DFT results

According to rev-vdW-DF2, the surface step Mo((CH3)3CN)Cl2* → MoCl2* + (CH3)3CN* on the Mo(110) surface has a Mo-N bond length in the transition state (breaking bond) of 2.77 angstrom, an abs(ν_imag) at the TS, rigid slab of 31 1/cm, a total net Bader charge of the adsorbed species in the TS geometry of -1.56 e and a change in forward activation energy on including zero-point energy of -0.01 eV. According to rev-vdW-DF2, bond scission in Mo(NH2)Cl3* to give MoCl3* and NH2* on a β-Mo2N(001) slab terminated by Mo and N atoms has a Mo-N bond length in the transition state (breaking bond) of 2.72 angstrom, an abs(ν_imag) at the TS, rigid slab of 149 1/cm, a total net Bader charge of the adsorbed species in the TS geometry of -1.37 e and a change in forward activation energy on including zero-point energy of -0.04 eV.